Computed values

SiO2 on Si(001) (model 3), Si atom (bonded to 2 O at 1.64 Å and 2 Si at 2.33 to 2.35 Å; 0.6 Å from the defect's centre; 0.9 Å into the Si from the interface) at a regular Si-Si bond with added F (charge +1; 0.6 Å into the Si from the interface) in a stack; HSE06 (remark: one small model of the interface; the passivant doesn't stay bonded at the defect; the named bond stays whole, and another breaks); ground-state intrinsic atomic orbital charge q_IAO of Si: 1.05 e